First-principles data

Q: What does DD-PBE0 on HSE06 geometries give for a Pt_{Hf} center in ordered Hf0.5Zr0.5O2 in Pc, #7 (polar orthorhombic phase, Hf and Zr in alternate (001) planes, charge -1, spin 1/2, about C1 symmetry)?
A: The net spin magnetization summed over all Hf sites is 0.00 electrons, the net spin magnetization summed over all O sites is 0.34 electrons, the net spin magnetization summed over all Pt sites is 0.66 electrons and the net spin magnetization summed over all Zr sites is 0.01 electrons.

Task: estimate the DFT-HSE06 result for a Lu_{Hf} center in ferroelectric orthorhombic hafnium dioxide (charge +1, spin 1, about C1 symmetry) (remark: a lower, rearranged state exists; the electron may be partly the host's own).
Answer: net spin magnetization summed over all Hf sites -0.08 electrons, net spin magnetization summed over all Lu sites 0.01 electrons and net spin magnetization summed over all O sites 2.07 electrons

Q: What does PBEsol on HSE06 geometries give for Si_{Hf}-V_{Hf} in hafnon (hafnium orthosilicate) (charge -1, spin 1/2, about C1 symmetry)?
A: The net spin magnetization summed over all Hf sites is -0.01 electrons, the net spin magnetization summed over all O sites is 1.02 electrons and the net spin magnetization summed over all Si sites is -0.01 electrons.